DFT results

Formula & Symmetry & Case & Functional & Remark & Result \\
\hline
Br2 Cs1 I1(10$\bar{1}$0) surface & R$\bar{3}$m & d$_{slab}$ = 7.4 Å & PBEsol & - & ionisation energy 5.88 eV \\
ruthenium nickel aluminum silicide (Ru$_{2}$Ni$_{3}$Al$_{2}$Si$_{3}$) & Amm2 & - & PBEsol & - & formation energy per atom -0.63 eV/atom \\
Cu2 Mg1 S2 Se2 Si1 & Fmm2 & - & r²SCAN+SOC & doubtful: it includes the strain energy of another functional's geometry & formation energy per atom -0.74 eV/atom \\
barium iron cobalt phosphide (BaFeCoP$_{2}$) & I$\bar{4}$m2 & (100) facet, d$_{slab}$ = 3.7 Å & HSE06 & - & calculated energy band gap 0.00 eV \\